Computed values

PBEsol on r2SCAN geometries run on BeO (space group P63mc), T2-type planar fault (I3) lying on (0001) finished: step in an electron's potential energy across the fault (going towards the cation face) = -0.266 eV
harmonic transition-state theory on rev-vdW-DF2 run on the reaction NH2* → NH* + H* on Mo(110) precovered with 7.1 NH per nm², 1.12 nm² cell (remark: this method missed its lab check on clean surfaces' barriers; the layer has a lower arrangement that the search missed; the barrier may be too high, as the path starts above the reactants' lowest state; the layer rearranges into a lower form than its reference; the search may have missed a lower arrangement of the layer) finished: log10 of the forward rate constant in s⁻¹ (200 °C) = 8.5, log10 of the forward rate constant in s⁻¹ (300 °C) = 9.3, log10 of the forward rate constant in s⁻¹ (400 °C) = 9.9
HSE06 on r2SCAN geometries run on a-In–Ga–Zn–O with cation ratio In:Ga:Zn = 2:1:1, In atom (neighbours O at 2.06, 2.09, 2.13, 2.23 and 2.26 Å; nearest metal Ga at 3.04 Å; 2.41 Å from the defect) at an O vacancy (charge +1; the missing O was bonded to 3 In and 1 Zn; nearest metals In at 1.9 Å, Zn at 2.2 Å, In at 2.3 Å, In at 2.4 Å and Ga at 3.3 Å) (remark: a learned potential made the glass; this form is never the stable one in HSE06) finished: net s spin on the atom (in its PAW sphere) = 0.021 electrons, net p spin on the atom (in its PAW sphere) = 0.018 electrons, net d spin on the atom (in its PAW sphere) = 0.011 electrons
LAK on r2SCAN geometries run on amorphous In-Ga-Zn oxide (In:Ga:Zn = 1:3:2), Ga atom (neighbours O at 1.85, 1.88 and 1.89 Å; H at 1.58 Å; nearest metal Zn at 2.91 Å; 1.58 Å from the defect) at interstitial H (charge -1; as H on metal; nearest metals Ga at 1.6 Å, Ga at 2.5 Å, Zn at 2.8 Å, Zn at 2.9 Å and Zn at 3.4 Å) (remark: such values missed their lab check; a learned potential made the glass; usually not the lowest form at this charge; includes a lasting rearrangement of the glass) finished: quadrupole coupling C_Q of ⁷¹Ga = -16.4 MHz, field-gradient asymmetry η = 0.89
r2SCAN+rVV10 run on α-quartz SiO2(0001) with 9.7 geminal silanols per nm², etch step (*O)2SiF2 + CH2F2(g) → (*O)SiF3 + *OCH2F (CH2F2 breaking the Si-O back bond), 1.44 nm² cell finished: length of the new Si-F bond in the product = 1.59 Å, length of the new O-C bond in the product = 1.37 Å
transition-state theory on rev-vdW-DF2//r2SCAN+rVV10 (no better than guessing on published processes) run on bare TiSi2(001) (C54 phase) vs OH-terminated amorphous SiO2 (4.1 groups/nm²), initial uptake of bis(cyclopentadienyl)ruthenium with no inhibitor, precursor pressure of 10 Pa (remark: this method missed its lab check on sticking probabilities; first steps on ideal surfaces, not a film's selectivity; one patch of a glass that a learned potential made; the slab has a lower form; this approach missed its lab check on selectivity; uptake on TiSi2(001) may be too high) finished: log10 of the uptake rate on TiSi2(001) over that on SiO2 (150 °C) = 18.1, log10 of the uptake rate on TiSi2(001) over that on SiO2 (250 °C) = 14.6, log10 of the uptake rate on TiSi2(001) over that on SiO2 (350 °C) = 12.2
r2SCAN run on (OH + H)/Si(100)-(2×1) (one pair per dimer, all OH on one side of the row, then OH → Cl at 3.4 nm⁻²), recoil ejection of Cl from the surface, outermost Cl atom with 1 Cl-Si bond to the surface, recoil along the outward surface normal, 1.18 nm² cell, 0 K (remark: this method missed its lab check on differences between elements' cohesive energies) finished: frozen-atom removal energy (to take neutral Cl far away with every atom frozen) = 4.12 eV
harmonic transition-state theory on r2SCAN+rVV10//rev-vdW-DF2 run on reaction Ru(C6H6)(chd)* + O* → Ru(C6H6)* + cyclo[CH(O)CH2CH2CHCHCH]* on Ru(0001) precovered with 5.0 O per nm², 1.59 nm² cell, chd: 1,3-cyclohexadiene (remark: the same calculation in rev-vdW-DF2 missed its lab check on clean surfaces' barriers; only an estimate, as no saddle converged; may be too fast, as any rise to the separated fragments isn't counted) finished: log10 of the forward rate constant in s⁻¹ (200 °C, per site at unit coverages) = -37.0, log10 of the forward rate constant in s⁻¹ (300 °C, per site at unit coverages) = -28.1, log10 of the forward rate constant in s⁻¹ (400 °C, per site at unit coverages) = -21.9
HISS run on oxygen vacancy in 1:3:6 amorphous In-Ga-Zn oxide (In:Ga:Zn cation ratio), model 2 (154 atoms/cell), Fermi level at E_C, reservoir ½O2 (remark: a learned potential made the glass; not checked against measurements) finished: formation energy at the most stable site (charge 0) = 3.02 eV
harmonic transition-state theory on rev-vdW-DF2 run on reaction Ta((CH3)3CN)(N(CH3)2)2(NH2)* + H* → Ta((CH3)3CN)(N(CH3)2)(NH2)* + HN(CH3)2* on N-terminated ε-TaN(10-11) (remark: this method missed its lab check on barriers; a lower minimum lies just before the saddle) finished: log10 of the forward rate constant in s⁻¹ (200 °C, per site at unit coverages) = -1.7, log10 of the forward rate constant in s⁻¹ (300 °C, per site at unit coverages) = 1.3, log10 of the forward rate constant in s⁻¹ (400 °C, per site at unit coverages) = 3.3
r2SCAN+rVV10 run on unsupported 8-cation-layer (101) slab cleaved from ferroelectric o-HfO2 (Pca21), 2 adsorbed H2O per face in a 36 Å² cell, negative face given 1 H⁺ taken from the positive face, polar direction c (remark: not checked against measurements; sensitive to the arrangement of H; the k-mesh can miss a band edge) finished: ionisation energy (polarization's positive face) = 6.75 eV, ionisation energy (polarization's negative face) = 5.29 eV, electron affinity (polarization's positive face) = 2.24 eV, electron affinity (polarization's negative face) = 0.77 eV, calculated band gap (counting any surface states) = 4.52 eV
RPBE//r2SCAN+rVV10 run on β-ZrF4(100) surface, reaction ZrI3* + F* → Zr vacancy + ZrFI3(g) at a top Zr atom (originally bonded to 6 F), periodic surface cell, 1.54 nm² in area (remark: not checked against measurements) finished: desorption energy of the etch product = -1.55 eV
scalar-relativistic Hartree-Fock run on an isolated pair of neutral Ca and Sc atoms, lowest electronic state found, head-on collision, by centre-of-mass energy (remark: not checked against measurements) finished: distance of closest approach (at 1 eV) = 2.694 Å, distance of closest approach (at 3 eV) = 2.195 Å, distance of closest approach (at 10 eV) = 1.688 Å, distance of closest approach (at 30 eV) = 1.333 Å, distance of closest approach (at 100 eV) = 0.979 Å, distance of closest approach (at 300 eV) = 0.723 Å
a collision-limit estimate on r2SCAN-D4//PBE0-D3(BJ) run on gas-phase reaction Al(OH) → Al + OH (remark: not checked against measurements) finished: log10 of an upper bound on the high-pressure rate constant in s⁻¹ (200 °C) = -42.7, log10 of an upper bound on the high-pressure rate constant in s⁻¹ (300 °C) = -32.5, log10 of an upper bound on the high-pressure rate constant in s⁻¹ (400 °C) = -25.2
HSE06 on r2SCAN geometries run on amorphous InGaZnO4 quenched at 270 K/ps, Zn atom (bonded to 4 O; 3.80 Å from the defect) at an O vacancy holding one H (charge -1; as H on metal; the missing O was bonded to 2 In and 1 Ga; nearest metals Zn at 1.7 Å, In at 2.0 Å, In at 2.5 Å, Zn at 3.0 Å and Ga at 3.5 Å) (remark: such values missed their lab check; a learned potential made the glass; it may ionize in a larger cell; metals trap two of the electrons, and in HSE06 such forms are almost never as stable as charge +1) finished: quadrupole coupling C_Q of ⁶⁷Zn = -13.5 MHz
optB88-vdW//rev-vdW-DF2 run on reaction Ti(N(CH3)2)4* + H* → Ti(N(CH3)2)3* + HN(CH3)2* on Al-terminated γ-TiAl(110) (remark: this method puts whole depositions too far uphill) finished: reaction energy (each species adsorbed separately) = -0.79 eV
optB88-vdW//r2SCAN+rVV10 run on OH-terminated amorphous Al2O3 (7.2 OH nm⁻²), reaction Mo(CO)6 → Mo(CO)5* + CO at a full inhibitor layer of bis(dimethylamino)dimethylsilane (bound by SiMe2(NMe2)2 + H* → SiC4H12N* + C2H7N; 1.8 per nm²), less one molecule per cell,, 1.11 nm² of surface per supercell (remark: not checked against measurements; an unconfirmed saddle; one patch of a glass that a learned potential made; the slab has a lower form) finished: transition-state energy (relative to the separated reactants) = 0.16 eV, activation barrier (from the adsorbed state) = 1.09 eV
PBEsol run on monoclinic (P21/c) ZrO2 with Sc on 6.25% of the cation sites and compensating vacancies on 1.56% of the O sites, clamped to the polar phase's (001) plane at -1% biaxial strain, in its own lowest orientation, one quasi-random Zr30Sc2O63 cell (remark: not checked against measurements) finished: shortest edge of the pseudocubic cell = 4.999 Å, middle edge of the pseudocubic cell = 5.194 Å, longest edge of the pseudocubic cell = 5.330 Å
ωB97M-V/SMD//B3LYP-D4 with 12 explicit outer waters run on the aqueous equilibrium [Ga(H2O)6]³⁺ + C2H3O3⁻ ⇌ [Ga(C2H3O3)(H2O)4]²⁺ + 2 H2O, ligand, in any protonation state: glycolate (remark: this method missed its lab check; the method's mean absolute error on like measurements is 1.8 log units) finished: log10 of the binding constant at 25 °C = 7.7, standard Gibbs energy of reaction at 25 °C = -43.9 kJ/mol
RPBE + transition-state theory with r2SCAN vibrations run on ScSi (space group Cmcm), off-stoichiometric, +0.2 at.% Si (remark: the same calculation in r2SCAN missed its lab check on diffusion in compounds; a lower path may exist) finished: Arrhenius activation energy at 300 °C of the net-transport (not tracer) diffusivity of Si (along a) = 2.00 eV, log10 of the net-transport (not tracer) diffusivity of Si in cm²/s at 100 °C (along a) = -33.1, log10 of the net-transport (not tracer) diffusivity of Si in cm²/s at 300 °C (along a) = -23.6, log10 of the net-transport (not tracer) diffusivity of Si in cm²/s at 400 °C (along a) = -21.0
ωB97X-D3(BJ) run on homogeneous gas reaction in which In(CH3)3 and SiH2Cl2 swap ligands to yield InH(CH3)2 and SiHCl2CH3 finished: reaction entropy at 298 K and 1 bar = -7.5 J/(mol K), zero-point contribution to the reaction enthalpy = -1.1 kJ/mol
scalar-relativistic r2SCAN run on an isolated pair of neutral Ne and Se atoms, lowest electronic state found, spin-unrestricted finished: net number of unpaired spins (1.1 Å apart) = 0.00, net number of unpaired spins (1.2 Å apart) = 0.00, net number of unpaired spins (1.3 Å apart) = 0.00, net number of unpaired spins (1.4 Å apart) = 0.00, net number of unpaired spins (1.5 Å apart) = 0.00, net number of unpaired spins (1.6 Å apart) = 0.00
LAK run on LiPtGa2 (space group Fm-3m) (remark: not checked against measurements) finished: Fermi surface area summed over both spins = 30.0 Å⁻², mean Fermi velocity = 11.6 ×10⁵ m/s, density of states at the Fermi level = 0.272 states/(eV atom)
CCSD(T)//ωB97X-D3(BJ) run on splitting of a free TiCl3I molecule into neutral TiCl2I and Cl fragments (remark: not checked against measurements; some of this molecule's thresholds have a large triples correction) finished: bond dissociation energy at 0 K = 4.00 eV